Computed values

| Crystal | Symmetry | Theory | Result |
|---|---|---|---|
| MgCoIO6 | P312 | r²SCAN | volume 11 Å³/atom |
| Na<sub>3</sub>Sr<sub>2</sub>EuBiAs<sub>2</sub> | Amm2 | r2SCAN+rVV10 | magnetic moment 0.8 μB/atom |